First-principles data

Within harmonic transition-state theory on rev-vdW-DF2, H2* splitting into 2 H* on Ru(10-15) precovered with 1.8 dmpd per nm² (1.69 nm² cell, dmpd: 2,4-dimethylpentadienyl) (remark: this method missed its lab check on clean surfaces' barriers; any barrier to entering the layer is left out) is found to have a log10 of the reaction probability per collision from the gas (300 °C, if the layer doesn't block it) of 0.0.